When tetragonal SrBaHfTiO6 [P4/mmm, #123] is calculated with r2SCAN meta-GGA (remark: doubtful), the hole effective mass (harmonic mean over directions) is 1.416 m₀.

When orthorhombic CdZnSSe [Pmm2, #25] ((001) plane strained biaxially by -0.8%) is calculated with DFT (PBE), the hole effective mass (harmonic mean over directions) is 0.238 m₀, the energy relative to the unstrained structure is 0.737 meV per atom and the average in-plane stress (σxx + σyy)/2 (tensile > 0) is -0.488 GPa.

We ran PBE+D3(BJ) on trigonal In5AlP3As3 [P3m1, #156] and found that its hole effective mass (harmonic mean over directions) is 0.086 m₀.

When hexagonal MoSSe [P-6m2, #187] ((0001) plane strained biaxially by -1.5%) is calculated with GFN1-xTB (tight binding) (remark: doubtful: it relaxed to a cell whose proportions differ from the given one's by over 8%), the hole effective mass (harmonic mean over directions) is 1.531 m₀, the energy relative to the unstrained structure is 4.630 meV per atom and the average in-plane stress (σxx + σyy)/2 (tensile > 0) is -2.669 GPa.